Computed values

At the r²SCAN level, ordered Mg0.5Hg0.5S in P3m1 shows a directionally averaged hole effective mass (harmonic mean) of 0.389 m₀. According to rev-vdW-DF2, beta-krypton difluoride (P = 1 GPa) has a directionally averaged hole effective mass (harmonic mean) of 1.961 m₀. According to SCAN, β-beryllium oxide has a directionally averaged hole effective mass (harmonic mean) of 1.201 m₀ and a median photon energy of the optical transitions of 15.21 eV. According to LDA, PdGeS2Se in C2/m has a directionally averaged hole effective mass (harmonic mean) of 1.144 m₀. According to HSE, AuGaTe2 in I-42d (remark: doubtful: the gap is so narrow that the bands may be inverted) has a directionally averaged hole effective mass (harmonic mean) of 0.062 m₀. At the GGA-PBEsol level, Ba2CdSe2F2 in P-4m2 (under +3.6% shear between [100] and [001]) shows a directionally averaged hole effective mass (harmonic mean) of 0.769 m₀, a median photon energy of the optical transitions of 5.441 eV, an energy relative to the unstrained structure of 3.094 meV/atom and a τ of 1.132 GPa. At the r²SCAN level, ordered Cs0.5K2.5P in P3m1 (remark: doubtful) shows a directionally averaged hole effective mass (harmonic mean) of 2.070 m₀. At the mBJ level, PbGe3O8 in C2/m (on the lattice of SnGe3O8) shows a directionally averaged hole effective mass (harmonic mean) of 1.738 m₀. At the r²SCAN+D3(BJ) level, MgMn2O8 in P-3m1 (remark: doubtful) shows a directionally averaged hole effective mass (harmonic mean) of 2.638 m₀. At the GGA-PBEsol level, KYbO2 in R-3m (remark: 4f levels left out) shows a directionally averaged hole effective mass (harmonic mean) of 0.905 m₀. According to GGA-PBEsol, MgSiSbAs in I212121 has a directionally averaged hole effective mass (harmonic mean) of 0.163 m₀. At the HLE17 level, C5FeO5 in C2/c (at 6 GPa) (remark: doubtful) shows a directionally averaged hole effective mass (harmonic mean) of 7.216 m₀. At the r²SCAN level, TiVO4 in C2/m (remark: doubtful) shows a directionally averaged hole effective mass (harmonic mean) of 4.068 m₀. According to r²SCAN+D3(BJ), C8H6N2O2Se4 in P-1 (fixed C8H6N2O2S4 cell) has a directionally averaged hole effective mass (harmonic mean) of 0.395 m₀. At the TASK level, B2 strontium oxide (P = 10 GPa) (remark: doubtful) shows a directionally averaged hole effective mass (harmonic mean) of 0.908 m₀. At the GGA-PBEsol level, Ca5MgTe5S in Cm shows a directionally averaged hole effective mass (harmonic mean) of 0.372 m₀.